{"formula": "ZnCuMg", "sg": "Imma", "xc": "r²SCAN", "formation energy [eV/atom]": -0.21}